HSE06 gives ClLaO5ScSrY (Pcca) a computed min. direct gap of 5.69 eV.
r²SCAN gives As17Ni20Te8 (P-3m1) a density ρ of 7.44 g/cc, an E_compound − E_competing phases of 51 meV atom⁻¹, a cohesive energy Ec of 3.78 eV per atom and a DOS at EF of 0.52 per eV per atom.
r²SCAN+rVV10 gives BiNb2Ta (P4/nmm) a volume per atom of 21.1 Å^3/atom.
r²SCAN+U gives Cr2Cu3IrO6 (C2/m) a density ρ of 7.15 g/cc and an E_compound − E_competing phases of 59 meV atom⁻¹.